Calculated properties

- NaEuP4O12 (P2_1/c): DFT (r2SCAN) separation of the two highest valence bands in the VBM spin channel 0.00 eV, energy offset to the valence-band maximum of the other spin channel 0.07 eV
- Ti4PS5 (C2/m): DFT (r2SCAN) (remark: metallic, and in good metals electrons carry most of the heat) Pugh's ductility index (B/G) 1.45, longitudinal sound velocity 6.61 km s⁻¹, sound velocity vT (shear mode) 3.96 km s⁻¹, mean sound speed 4.38 km s⁻¹, Debye characteristic temperature 499 K, κ_min 1.2 W/(m K)